Relaxed structures from a DFT study of Ni on B's site in BN (F-43m)

They can include metastable forms and reference structures, such as a clean host or a free molecule. Learned potentials proposed many of the starting structures, and made any amorphous part.

A periodic cell (B107N108Ni, charge -2, net moment 1 μB), relaxed in HSE06:
216
Lattice="0 10.8294 0 -10.8294 0 0 0 0 10.8294" pbc="T T T"
B -5.422 1.798 0.008
B -1.809 1.806 -0.001
B -7.22 3.61 0
B -3.608 3.606 -0.001
B -0.002 3.613 -0.001
B -9.017 5.42 0.006
B -1.801 5.413 -0.001
B -10.824 7.227 0.006
B -1.805 9.024 0
B -3.617 10.822 0.008
N -6.159 7.956 0.744
N -8.288 10.085 0.744
N -9.969 0.944 0.896
N -6.322 0.907 0.907
N -2.706 0.906 0.902
N -8.126 2.711 0.9
N -4.509 2.709 0.902
N -0.913 2.717 0.901
N -9.931 4.51 0.902
N -6.314 4.508 0.9
N -2.698 4.502 0.901
N -8.119 6.309 0.904
N -4.471 6.275 0.896
N -0.905 6.313 0.902
N -9.935 8.125 0.904
N -2.704 8.118 0.9
N -4.508 9.923 0.907
N -0.907 9.93 0.9
B -9.033 0.01 1.772
B -5.399 0.016 1.848
B -1.805 0 1.805
B -7.221 1.799 1.807
B -3.598 1.816 1.812
B -0.012 1.817 1.798
B -9.025 3.61 1.805
B -5.414 3.61 1.805
B -1.804 3.61 1.805
B -7.219 5.421 1.804
B -3.598 5.403 1.798
B -0.009 5.405 1.811
B -9.032 7.212 1.837
B -5.405 7.211 1.772
B -1.804 7.219 1.805
B -10.823 9.025 1.804
Ni -7.212 9.032 1.797
B -3.616 9.023 1.807
N -8.12 0.912 2.706
N -4.473 0.942 2.717
N -0.906 0.907 2.709
N -9.932 2.711 2.709
N -6.314 2.711 2.711
N -2.698 2.716 2.71
N -8.125 4.509 2.71
N -4.508 4.509 2.709
N -0.91 4.504 2.709
N -9.962 6.282 2.713
N -6.319 6.309 2.704
N -2.704 6.313 2.709
N -4.503 8.124 2.706
N -0.906 8.119 2.71
N -9.935 9.925 2.704
N -2.704 9.93 2.711
N -8.264 7.98 2.849
N -6.159 10.085 2.873
B -7.187 0.01 3.618
B -3.601 0.007 3.621
B -9.018 1.8 3.603
B -5.408 1.814 3.621
B -1.801 1.806 3.611
B -7.22 3.61 3.611
B -3.608 3.613 3.611
B -0.001 3.608 3.611
B -9.032 5.408 3.617
B -5.421 5.42 3.603
B -1.807 5.414 3.611
B -7.252 7.212 3.617
B -3.614 7.226 3.603
B -0.007 7.212 3.617
B -9.032 8.992 3.617
B -1.804 9.024 3.611
B -5.405 9.057 3.618
B -10.824 10.823 3.603
N -9.926 0.901 4.511
N -2.698 0.91 4.521
N -8.123 2.711 4.517
N -4.505 2.717 4.521
N -0.902 2.707 4.515
N -9.934 4.504 4.519
N -6.316 4.51 4.516
N -2.707 4.513 4.515
N -8.128 6.282 4.548
N -4.513 6.318 4.511
N -0.91 6.31 4.519
N -9.962 8.116 4.548
N -6.319 8.125 4.52
N -2.704 8.121 4.517
N -8.119 9.925 4.52
N -0.905 9.928 4.516
N -6.311 0.944 4.555
N -4.471 9.933 4.555
B -5.406 0.009 5.424
B -1.801 0.001 5.417
B -10.826 1.802 5.412
B -7.213 1.817 5.427
B -3.607 1.808 5.419
B -9.025 3.608 5.416
B -5.414 3.613 5.417
B -1.804 3.61 5.415
B -7.226 5.405 5.424
B -3.612 5.418 5.412
B -0.002 5.412 5.417
B -9.032 7.212 5.422
B -5.421 7.227 5.409
B -1.807 7.219 5.416
B -7.219 9.025 5.409
B -3.598 9.031 5.427
B -0.009 9.018 5.424
B -9.017 10.823 5.409
N -8.123 0.907 6.321
N -4.505 0.91 6.328
N -0.902 0.905 6.317
N -9.93 2.707 6.317
N -6.315 2.717 6.327
N -2.705 2.71 6.32
N -8.124 4.504 6.325
N -4.51 4.513 6.317
N -0.904 4.51 6.319
N -9.934 6.31 6.325
N -6.316 6.313 6.32
N -2.707 6.315 6.317
N -8.125 8.119 6.321
N -4.508 8.121 6.321
N -0.91 8.12 6.325
N -9.931 9.928 6.32
N -6.314 9.93 6.322
N -2.698 9.929 6.327
B -7.22 0 7.22
B -3.608 0.001 7.223
B -0.002 0.001 7.216
B -9.026 1.806 7.216
B -5.414 1.806 7.223
B -1.805 1.805 7.22
B -7.219 3.61 7.219
B -3.609 3.61 7.22
B 0 3.61 7.219
B -9.025 5.414 7.222
B -5.414 5.413 7.216
B -1.804 5.414 7.219
B -7.22 7.219 7.219
B -3.608 7.218 7.216
B -0.001 7.219 7.222
B -9.025 9.024 7.219
B -5.414 9.024 7.22
B -1.804 9.025 7.219
N -9.935 0.91 8.113
N -6.317 0.906 8.12
N -2.708 0.905 8.123
N -8.125 2.716 8.113
N -4.51 2.706 8.123
N -0.905 2.71 8.12
N -9.93 4.513 8.122
N -6.315 4.502 8.113
N -2.705 4.51 8.12
N -8.123 6.313 8.118
N -4.505 6.309 8.113
N -0.902 6.315 8.122
N -9.932 8.121 8.119
N -6.314 8.118 8.119
N -2.698 8.119 8.113
N -8.126 9.93 8.119
N -4.509 9.927 8.12
N -0.913 9.929 8.113
B -9.036 0.007 9.015
B -1.809 0.001 9.023
B -7.227 1.816 9.013
B -3.613 1.802 9.028
B -0.004 1.808 9.021
B -9.026 3.613 9.023
B -5.414 3.606 9.023
B -1.805 3.61 9.024
B -10.826 5.418 9.027
B -7.213 5.403 9.013
B -3.607 5.411 9.021
B -9.018 7.226 9.029
B -5.408 7.208 9.015
B -1.801 7.218 9.023
B -7.221 9.023 9.031
B -3.598 9.017 9.013
B -0.012 9.031 9.013
B -5.422 10.822 9.032
N -8.131 0.942 9.888
N -4.514 0.9 9.929
N -0.913 0.91 9.92
N -9.935 2.717 9.919
N -6.317 2.709 9.924
N -2.708 2.706 9.925
N -8.123 4.509 9.923
N -4.505 4.502 9.92
N -0.902 4.513 9.924
N -9.926 6.318 9.928
N -6.311 6.275 9.886
N -2.698 6.309 9.919
N -8.12 8.124 9.917
N -4.473 8.113 9.888
N -0.906 8.121 9.923
N -9.969 9.933 9.886
N -6.322 9.923 9.923
N -2.706 9.927 9.924
B -7.262 0.016 10.814
B -0.009 0.009 10.821
B -9.036 1.814 10.822
B -5.406 5.406 10.821
B -7.187 7.211 10.82
B -3.601 7.208 10.823
B -5.399 8.982 10.814
B -9.033 9.057 10.82

A periodic cell (B107N108Ni, charge -1, net moment 2 μB), relaxed in HSE06:
216
Lattice="0 10.8294 0 -10.8294 0 0 0 0 10.8294" pbc="T T T"
B -7.221 0.002 0
B -8.987 1.842 0.035
B -5.414 1.807 0
B -10.827 3.608 0
B -7.201 3.628 0.005
B -9.023 5.416 0
B -5.413 5.416 0
B -1.806 5.414 -0.001
B -3.624 7.206 0.003
B -5.415 9.023 -0.001
B -1.834 8.995 0.022
Ni -10.8 0.029 0.052
N -6.313 0.906 0.906
N -2.713 0.898 0.899
N -4.513 2.711 0.903
N -0.897 2.712 0.901
N -8.075 2.755 0.91
N -9.923 4.517 0.906
N -6.305 4.524 0.905
N -2.71 4.514 0.903
N -8.119 6.316 0.903
N -4.52 6.309 0.904
N -0.906 6.314 0.904
N -9.931 8.117 0.899
N -6.316 8.12 0.903
N -2.747 8.083 0.906
N -8.117 9.932 0.901
N -4.516 9.924 0.904
N -1.053 9.776 1.02
N -9.745 1.084 1.07
B -8.989 0.04 1.835
B -5.414 0 1.806
B -10.789 1.841 1.835
B -7.203 1.818 1.816
B -3.606 1.801 1.801
B -9.011 3.627 1.816
B -5.409 3.614 1.807
B -1.8 3.607 1.801
B -7.216 5.42 1.807
B -3.611 5.412 1.806
B 0 5.415 1.806
B -9.028 7.223 1.801
B -5.417 7.218 1.806
B -1.816 7.208 1.811
B -7.222 9.029 1.801
B -3.622 9.014 1.811
B -0.035 8.999 1.821
B -1.831 10.795 1.821
N -4.513 0.903 2.711
N -0.897 0.9 2.708
N -6.305 2.716 2.716
N -2.705 2.706 2.706
N -8.113 4.524 2.716
N -4.51 4.513 2.71
N -0.903 4.516 2.711
N -9.926 6.316 2.711
N -6.317 6.319 2.71
N -2.714 6.309 2.713
N -8.123 8.124 2.706
N -4.52 8.116 2.713
N -0.91 8.09 2.738
N -9.93 9.933 2.708
N -6.314 9.927 2.711
N -2.74 9.92 2.738
N -8.078 0.912 2.751
N -9.918 2.752 2.751
B -10.828 0.001 3.606
B -7.203 0.006 3.626
B -9.012 1.817 3.625
B -5.409 1.808 3.613
B -1.8 1.801 3.605
B -10.823 3.626 3.626
B -7.214 3.616 3.615
B -3.607 3.609 3.609
B -9.022 5.42 3.613
B -5.414 5.416 3.611
B -1.806 5.412 3.612
B -7.221 7.223 3.609
B -3.613 7.217 3.613
B -0.004 7.209 3.62
B -9.028 9.03 3.605
B -5.417 9.023 3.612
B -1.813 9.017 3.62
B -3.62 10.825 3.62
N -9.924 0.906 4.515
N -6.306 0.905 4.523
N -2.709 0.903 4.513
N -8.113 2.716 4.523
N -4.51 2.71 4.513
N -0.903 2.711 4.515
N -9.924 4.523 4.523
N -6.314 4.515 4.515
N -2.709 4.512 4.512
N -8.12 6.319 4.513
N -4.514 6.316 4.514
N -0.904 6.31 4.519
N -9.926 8.12 4.513
N -6.318 8.121 4.512
N -2.713 8.116 4.519
N -8.119 9.927 4.515
N -4.519 9.925 4.519
N -0.905 9.925 4.514
B -9.023 0 5.415
B -5.413 0.001 5.416
B -1.806 0 5.414
B -7.216 1.808 5.42
B -3.61 1.806 5.412
B 0 1.806 5.415
B -9.022 3.614 5.42
B -5.413 3.611 5.416
B -1.806 3.611 5.412
B -7.218 5.416 5.416
B -3.61 5.415 5.415
B 0 5.416 5.416
B -9.023 7.219 5.412
B -5.415 7.22 5.415
B -1.806 7.218 5.417
B -7.218 9.024 5.412
B -3.612 9.023 5.417
B 0 9.024 5.414
N -8.119 0.904 6.316
N -4.519 0.904 6.31
N -0.905 0.904 6.314
N -9.926 2.711 6.316
N -6.316 2.71 6.319
N -2.713 2.713 6.31
N -8.119 4.513 6.319
N -4.513 4.514 6.316
N -0.904 4.518 6.311
N -9.925 6.311 6.31
N -6.315 6.316 6.316
N -2.71 6.317 6.317
N -8.117 8.117 6.31
N -4.513 8.12 6.317
N -0.904 8.118 6.314
N -9.925 9.925 6.314
N -6.311 9.926 6.311
N -2.711 9.925 6.314
B -3.621 0.004 7.208
B -9.028 1.802 7.223
B -5.416 1.806 7.218
B -1.813 1.811 7.209
B -7.22 3.609 7.222
B -3.612 3.612 7.217
B -0.004 3.62 7.21
B -9.023 5.413 7.218
B -5.414 5.415 7.219
B -1.806 5.416 7.217
B -10.826 7.208 7.208
B -7.217 7.217 7.217
B -3.609 7.221 7.22
B -9.019 9.016 7.209
B -5.413 9.023 7.217
B -1.803 9.027 7.221
B -7.21 10.826 7.21
B -0.002 10.828 7.222
N -9.93 0.899 8.119
N -6.315 0.904 8.119
N -2.741 0.906 8.088
N -8.123 2.707 8.124
N -4.519 2.713 8.116
N -0.908 2.737 8.092
N -9.926 4.514 8.119
N -6.317 4.512 8.12
N -2.713 4.518 8.116
N -8.117 6.311 8.116
N -4.513 6.317 8.12
N -0.904 6.313 8.118
N -9.924 8.088 8.088
N -6.311 8.117 8.116
N -2.708 8.121 8.121
N -8.093 9.922 8.092
N -4.516 9.925 8.118
N -0.903 9.926 8.115
B -5.415 0 9.023
B -1.828 0.022 9.002
B -7.221 1.802 9.028
B -3.62 1.811 9.015
B -0.03 1.822 9.004
B -9.027 3.608 9.028
B -5.416 3.612 9.023
B -1.812 3.619 9.017
B -7.218 5.413 9.023
B -3.612 5.416 9.022
B 0 5.414 9.023
B -9.019 7.21 9.015
B -5.413 7.218 9.022
B -1.803 7.219 9.026
B -10.807 9.002 9.002
B -7.21 9.018 9.017
B -3.61 9.026 9.026
B -9.008 10.8 9.004
N -1.038 1.018 9.792
N -9.811 9.792 9.793
N -8.116 0.902 9.931
N -4.515 0.904 9.924
N -9.927 2.713 9.931
N -6.313 2.712 9.926
N -2.737 2.737 9.921
N -8.118 4.517 9.926
N -4.518 4.519 9.925
N -0.904 4.515 9.925
N -9.925 6.314 9.924
N -6.311 6.311 9.925
N -2.712 6.313 9.925
N -8.093 8.092 9.921
N -4.517 8.117 9.925
N -0.905 8.112 9.926
N -6.315 9.925 9.925
N -2.718 9.925 9.926
B -1.827 1.823 10.798
B -3.619 3.62 10.825
B -7.21 7.21 10.825
B -0.003 7.221 10.827
B -9.007 9.003 10.798
B -3.609 10.827 10.827

A periodic cell (B107N108Ni, net moment 3 μB), relaxed in HSE06:
216
Lattice="0 10.8294 0 -10.8294 0 0 0 0 10.8294" pbc="T T T"
B -7.216 0 0
B -3.613 0 0
Ni 0.001 0.001 -0.001
B -8.991 1.838 0.017
B -5.415 1.807 0
B -7.207 3.622 0.002
B 0 3.613 0
B -9.022 5.415 0
B -5.415 5.415 0
B -1.807 5.415 0
B -3.622 7.207 0.002
B 0 7.217 0
B -5.415 9.022 0
B -1.838 8.991 0.017
N -6.315 0.904 0.904
N -2.712 0.902 0.902
N -8.094 2.736 0.907
N -4.515 2.71 0.904
N -0.902 2.712 0.902
N -9.925 4.514 0.904
N -6.311 4.518 0.904
N -2.711 4.514 0.904
N -8.119 6.315 0.904
N -4.518 6.311 0.904
N -0.904 6.315 0.904
N -9.928 8.117 0.902
N -6.315 8.119 0.904
N -2.736 8.094 0.907
N -8.118 9.928 0.902
N -4.515 9.925 0.904
N -9.799 1.03 1.03
N -1.03 9.8 1.03
B -8.991 0.016 1.838
B -5.415 0 1.807
B -10.813 1.838 1.838
B -7.206 1.813 1.813
B -3.612 1.806 1.806
B -9.017 3.623 1.813
B -5.413 3.613 1.807
B -1.806 3.612 1.806
B -7.217 5.417 1.807
B -3.613 5.413 1.807
B 0 5.415 1.807
B -9.024 7.217 1.806
B -5.417 7.217 1.807
B -1.813 7.207 1.813
B -7.217 9.024 1.806
B -3.623 9.017 1.813
B -0.017 8.991 1.838
B -1.838 10.813 1.838
N -8.094 0.907 2.736
N -4.515 0.903 2.711
N -0.902 0.902 2.712
N -9.922 2.736 2.736
N -6.311 2.712 2.712
N -2.708 2.708 2.708
N -8.117 4.518 2.712
N -4.512 4.512 2.709
N -0.904 4.514 2.711
N -9.926 6.315 2.711
N -6.317 6.317 2.709
N -2.712 6.311 2.712
N -8.122 8.122 2.708
N -4.518 8.117 2.712
N -0.907 8.094 2.736
N -9.928 9.928 2.712
N -6.315 9.926 2.711
N -2.736 9.922 2.736
B -7.207 0.002 3.622
B 0 0 3.613
B -9.017 1.813 3.623
B -5.413 1.807 3.613
B -1.806 1.806 3.612
B -10.828 3.622 3.622
B -7.216 3.613 3.613
B -3.61 3.61 3.61
B -9.022 5.417 3.613
B -5.415 5.415 3.611
B -1.807 5.413 3.613
B -7.219 7.219 3.61
B -3.613 7.216 3.613
B -0.002 7.207 3.622
B -9.024 9.024 3.612
B -5.417 9.022 3.613
B -1.813 9.017 3.623
B -3.622 10.827 3.622
N -9.925 0.904 4.515
N -6.311 0.904 4.518
N -2.711 0.903 4.515
N -8.117 2.712 4.518
N -4.512 2.709 4.512
N -0.904 2.71 4.515
N -9.926 4.518 4.518
N -6.316 4.514 4.514
N -2.709 4.512 4.512
N -8.12 6.317 4.512
N -4.514 6.316 4.514
N -0.904 6.311 4.518
N -9.926 8.119 4.515
N -6.317 8.12 4.512
N -2.712 8.117 4.518
N -8.119 9.926 4.515
N -4.518 9.926 4.518
N -0.904 9.925 4.515
B -9.022 0 5.415
B -5.415 0 5.415
B -1.807 0 5.415
B -7.217 1.807 5.417
B -3.613 1.807 5.413
B 0 1.807 5.415
B -9.022 3.613 5.417
B -5.415 3.611 5.415
B -1.807 3.613 5.413
B -7.218 5.415 5.415
B -3.611 5.415 5.415
B 0 5.415 5.415
B -9.022 7.217 5.413
B -5.415 7.218 5.415
B -1.807 7.217 5.417
B -7.217 9.022 5.413
B -3.613 9.022 5.417
B 0 9.022 5.415
N -8.119 0.903 6.315
N -4.518 0.904 6.311
N -0.904 0.904 6.315
N -9.926 2.71 6.315
N -6.317 2.709 6.317
N -2.712 2.712 6.311
N -8.12 4.512 6.317
N -4.514 4.514 6.316
N -0.904 4.518 6.311
N -9.926 6.311 6.311
N -6.316 6.316 6.316
N -2.709 6.317 6.317
N -8.117 8.117 6.311
N -4.512 8.12 6.317
N -0.904 8.119 6.315
N -9.925 9.925 6.315
N -6.311 9.926 6.311
N -2.711 9.926 6.315
B -3.622 0.002 7.207
B 0 0 7.216
B -9.024 1.806 7.217
B -5.417 1.807 7.217
B -1.813 1.813 7.206
B -7.219 3.61 7.219
B -3.613 3.613 7.216
B -0.002 3.622 7.207
B -9.022 5.413 7.217
B -5.415 5.415 7.218
B -1.807 5.417 7.217
B -10.828 7.207 7.207
B -7.216 7.216 7.216
B -3.61 7.219 7.219
B -9.017 9.017 7.206
B -5.413 9.022 7.217
B -1.806 9.024 7.217
B -7.207 10.828 7.207
N -9.928 0.901 8.118
N -6.315 0.903 8.119
N -2.736 0.907 8.094
N -8.122 2.708 8.122
N -4.518 2.712 8.117
N -0.907 2.736 8.094
N -9.926 4.514 8.119
N -6.317 4.512 8.12
N -2.712 4.518 8.117
N -8.117 6.311 8.117
N -4.512 6.317 8.12
N -0.904 6.315 8.119
N -9.922 8.094 8.094
N -6.311 8.117 8.117
N -2.708 8.122 8.122
N -8.094 9.922 8.094
N -4.515 9.926 8.119
N -0.902 9.928 8.118
B -5.415 0 9.022
B -1.838 0.016 8.991
B -7.217 1.806 9.024
B -3.623 1.813 9.017
B -0.017 1.838 8.991
B -9.023 3.612 9.023
B -5.417 3.613 9.022
B -1.813 3.623 9.017
B -7.217 5.413 9.022
B -3.613 5.417 9.022
B 0 5.415 9.022
B -9.017 7.206 9.017
B -5.413 7.217 9.022
B -1.806 7.217 9.024
B -10.813 8.991 8.991
B -7.206 9.017 9.017
B -3.612 9.024 9.024
B -8.991 10.813 8.991
N -1.03 1.03 9.799
N -9.799 9.799 9.799
N -8.118 0.902 9.928
N -4.515 0.904 9.925
N -9.928 2.712 9.928
N -6.315 2.71 9.926
N -2.736 2.736 9.922
N -8.119 4.515 9.926
N -4.518 4.518 9.926
N -0.904 4.514 9.925
N -9.925 6.315 9.925
N -6.311 6.311 9.926
N -2.711 6.315 9.926
N -8.094 8.094 9.922
N -4.515 8.119 9.926
N -0.902 8.117 9.928
N -6.315 9.925 9.925
N -2.712 9.928 9.928
B -1.838 1.838 10.813
B -3.622 3.622 10.828
B -7.207 7.207 10.828
B -8.991 8.991 10.813

A periodic cell (B107N108Ni, charge +1, net moment 2 μB), relaxed in HSE06:
216
Lattice="0 10.8294 0 -10.8294 0 0 0 0 10.8294" pbc="T T T"
B -7.208 0.001 0
Ni -0.019 0.019 0.018
B -8.978 1.844 0.004
B -7.204 3.624 -0.001
B -3.62 3.62 0.001
B -9.021 5.415 0
B -5.415 5.415 0.002
B -1.807 5.414 -0.001
B -7.209 7.21 0.007
B -3.624 7.205 0.001
B -0.001 7.213 0.001
B -8.992 8.997 0.019
B -5.414 9.021 0
B -1.848 8.984 0.009
N -6.314 0.904 0.904
N -2.709 0.898 0.9
N -8.093 2.734 0.906
N -4.512 2.709 0.903
N -0.898 2.704 0.898
N -9.925 4.513 0.903
N -6.311 4.518 0.903
N -2.708 4.512 0.902
N -8.12 6.316 0.904
N -4.518 6.31 0.904
N -0.903 6.315 0.903
N -9.928 8.119 0.906
N -6.315 8.119 0.905
N -2.735 8.094 0.907
N -8.113 9.927 0.907
N -4.514 9.925 0.904
N -9.778 1.008 1.014
N -1.022 9.788 1.022
B -8.978 0.004 1.849
B -5.413 -0.001 1.808
B -10.825 1.834 1.838
B -7.203 1.813 1.813
B -3.614 1.807 1.808
B -9.015 3.623 1.809
B -5.412 3.613 1.807
B -1.808 3.613 1.808
B -7.215 5.416 1.808
B -3.613 5.412 1.808
B 0.001 5.414 1.807
B -9.02 7.213 1.812
B -5.415 7.214 1.809
B -1.813 7.204 1.813
B -7.21 9.019 1.813
B -3.624 9.015 1.812
B -0.009 8.983 1.848
B -1.843 10.819 1.843
N -8.092 0.906 2.736
N -4.513 0.903 2.709
N -0.9 0.898 2.708
N -9.918 2.724 2.725
N -6.311 2.711 2.711
N -2.707 2.706 2.707
N -8.118 4.516 2.711
N -4.512 4.512 2.709
N -0.902 4.512 2.708
N -9.926 6.314 2.711
N -6.317 6.316 2.71
N -2.711 6.31 2.711
N -8.12 8.12 2.71
N -4.517 8.117 2.712
N -0.907 8.094 2.735
N -9.925 9.926 2.713
N -6.313 9.925 2.712
N -2.731 9.92 2.73
B -7.204 -0.001 3.625
B -9.014 1.81 3.624
B -5.412 1.807 3.613
B -1.808 1.807 3.614
B -7.215 3.613 3.613
B -3.611 3.611 3.611
B -0.001 3.62 3.62
B -9.022 5.416 3.613
B -5.414 5.414 3.612
B -1.808 5.412 3.613
B -7.218 7.218 3.613
B -3.613 7.215 3.613
B -0.001 7.205 3.624
B -9.02 9.02 3.617
B -5.415 9.021 3.615
B -1.812 9.015 3.624
B -10.827 10.827 3.617
B -3.622 10.828 3.622
N -9.925 0.903 4.513
N -6.311 0.904 4.518
N -2.709 0.903 4.513
N -8.117 2.712 4.516
N -4.512 2.709 4.512
N -0.903 2.709 4.512
N -9.925 4.516 4.516
N -6.316 4.514 4.514
N -2.709 4.512 4.512
N -8.121 6.317 4.514
N -4.514 6.316 4.514
N -0.904 6.31 4.518
N -9.926 8.119 4.516
N -6.318 8.12 4.514
N -2.712 8.117 4.517
N -8.119 9.926 4.516
N -4.518 9.925 4.518
N -0.903 9.925 4.514
B -9.021 0.001 5.414
B -5.415 0 5.415
B -1.808 -0.001 5.413
B -10.828 1.808 5.413
B -7.214 1.809 5.415
B -3.613 1.808 5.412
B -9.021 3.614 5.415
B -5.414 3.612 5.414
B -1.807 3.613 5.412
B -7.218 5.416 5.415
B -3.612 5.414 5.414
B -0.002 5.415 5.415
B -9.023 7.218 5.415
B -5.416 7.218 5.416
B -1.809 7.215 5.415
B -7.217 9.023 5.415
B -3.614 9.021 5.416
B 0 9.021 5.414
N -8.119 0.905 6.314
N -4.518 0.904 6.31
N -0.904 0.904 6.314
N -9.925 2.711 6.313
N -6.317 2.71 6.316
N -2.711 2.711 6.311
N -8.121 4.515 6.318
N -4.514 4.514 6.316
N -0.903 4.518 6.311
N -9.926 6.316 6.316
N -6.318 6.317 6.318
N -2.71 6.316 6.317
N -8.12 8.12 6.316
N -4.514 8.12 6.318
N -0.905 8.119 6.315
N -9.926 9.926 6.316
N -6.315 9.927 6.315
N -2.711 9.925 6.313
B -7.207 0.006 7.208
B -3.625 0 7.204
B 0 0.001 7.209
B -9.018 1.813 7.21
B -5.415 1.809 7.214
B -1.813 1.813 7.203
B -7.217 3.614 7.217
B -3.613 3.614 7.215
B 0 3.624 7.204
B -9.023 5.415 7.218
B -5.415 5.416 7.218
B -1.808 5.416 7.215
B -7.218 7.219 7.218
B -3.613 7.218 7.218
B -0.007 7.21 7.21
B -9.02 9.023 7.208
B -5.415 9.023 7.217
B -1.813 9.019 7.21
N -9.925 0.906 8.113
N -6.314 0.905 8.118
N -2.736 0.906 8.092
N -8.12 2.71 8.12
N -4.517 2.712 8.117
N -0.906 2.734 8.093
N -9.926 4.515 8.119
N -6.318 4.515 8.121
N -2.711 4.517 8.118
N -8.121 6.317 8.121
N -4.514 6.317 8.121
N -0.904 6.316 8.12
N -9.923 8.111 8.11
N -6.316 8.12 8.12
N -2.71 8.121 8.121
N -8.105 9.925 8.105
N -4.516 9.926 8.119
N -0.907 9.927 8.114
B -8.988 0.018 8.989
B -5.414 0.001 9.02
B -1.85 0.005 8.978
B -7.209 1.813 9.018
B -3.624 1.81 9.014
B -0.006 1.845 8.979
B -9.02 3.616 9.02
B -5.415 3.614 9.021
B -1.81 3.623 9.015
B -7.218 5.415 9.023
B -3.613 5.416 9.021
B 0 5.415 9.021
B -9.022 7.21 9.022
B -5.415 7.218 9.023
B -1.812 7.213 9.02
B -7.207 9.022 9.02
B -3.617 9.02 9.02
B -0.019 8.997 8.994
N -1.017 1.011 9.779
N -9.82 9.836 9.823
N -8.112 0.907 9.925
N -4.514 0.903 9.925
N -9.926 2.709 9.926
N -6.313 2.712 9.925
N -2.726 2.725 9.918
N -8.119 4.515 9.926
N -4.516 4.516 9.925
N -0.903 4.513 9.925
N -9.927 6.317 9.927
N -6.316 6.316 9.926
N -2.71 6.314 9.926
N -8.108 8.11 9.923
N -4.516 8.119 9.926
N -0.906 8.119 9.928
N -6.316 9.926 9.926
N -2.713 9.926 9.925
B -5.413 1.808 10.828
B -1.84 1.835 10.824
B -10.827 3.615 10.826
B -3.617 10.827 10.827
